{"compound": "HfO2", "space_group": "Pca21", "system": "La on Hf's site next to interstitial H, charge +1, spin 1/2, about C1 symmetry, nucleus: O with 3 Hf at 2.03 to 2.15 Å, 4.54 Å from the atom with the most spin", "method": "HSE06 hybrid DFT", "remark": "a lower, rearranged state exists; the electron may be partly the host's own", "¹⁷O principal hyperfine coupling constant (smallest in magnitude) [MHz]": 0.47, "intermediate-magnitude principal value of the ¹⁷O hyperfine tensor [MHz]": 0.58, "principal component of A(¹⁷O) with the largest absolute value [MHz]": -10.5, "core-polarisation term of the isotropic ¹⁷O HFCC [MHz]": 3.02}
{"compound": "sapphire (aluminum(III) oxide)", "system": "(C_Al + Ca_Al) complex, charge +1, spin 1/2, about C1 symmetry, nucleus: O with 4 Al at 1.87 to 2.04 Å, 2.74 Å from the atom with the most spin", "method": "HSE06 hybrid DFT", "remark": "a lower, rearranged state exists", "¹⁷O principal hyperfine coupling constant (smallest in magnitude) [MHz]": -0.44, "intermediate-magnitude principal value of the ¹⁷O hyperfine tensor [MHz]": -0.51, "principal component of A(¹⁷O) with the largest absolute value [MHz]": -16.9, "core-polarisation term of the isotropic ¹⁷O HFCC [MHz]": 4.36}
{"compound": "monoclinic ZrO2", "space_group": "P21/c", "system": "Pt on Zr's site, charge +2, spin 1, about C1 symmetry, nucleus: O with 1 Pt at 1.95 Å and 3 Zr at 2.27 to 2.65 Å, 3.02 Å from the atom with the most spin", "method": "HSE06 hybrid DFT", "remark": "a lower, rearranged state exists", "¹⁷O principal hyperfine coupling constant (smallest in magnitude) [MHz]": 9.42, "intermediate-magnitude principal value of the ¹⁷O hyperfine tensor [MHz]": 9.87, "principal component of A(¹⁷O) with the largest absolute value [MHz]": -55.9, "core-polarisation term of the isotropic ¹⁷O HFCC [MHz]": 19.0}
{"compound": "magnesium monoxide", "system": "(Ga_Mg + Ga_Mg) complex, charge +1, spin 1/2, about C2v symmetry, nucleus: O with 5 Mg at 2.08 to 2.12 Å and 1 Ga at 2.16 Å, 2.16 Å from the atom with the most spin, mean of 2 alike", "method": "HSE06 hybrid DFT", "remark": "this charge is never the stable one", "¹⁷O principal hyperfine coupling constant (smallest in magnitude) [MHz]": -113, "intermediate-magnitude principal value of the ¹⁷O hyperfine tensor [MHz]": -113, "principal component of A(¹⁷O) with the largest absolute value [MHz]": -145, "core-polarisation term of the isotropic ¹⁷O HFCC [MHz]": 6.54}